Within TASK, an O vacancy near the a-Al2O3/ZnO(11-20) interface (4.2 Å deep in the a-Al2O3 layer measured from interface 1, bonded to 3 Al) (remark: one site in one model; shallow levels aren't counted; a lower structure may be missing) is found to have a sole stable charge state within the ZnO band gap of 2 e.